Computed values

With r2SCAN on r2SCAN+rVV10 geometries, we obtain for a free-standing α-PbO2-type (Pbcn) GeO2(100) slab with 6 cation layers (indexed with a = 4.3 Å, b = 5.3 Å, c = 4.8 Å, coverage of 1 H2O per 25 Å² on each surface) (remark: not checked against measurements) an E_rel (refs. bulk P42/mnm rutile and free H2O, 0 K) of 244.7 meV per cation and an E_rel of the parent bulk (ref. bulk rutile, P42/mnm) of 108.8 meV per cation.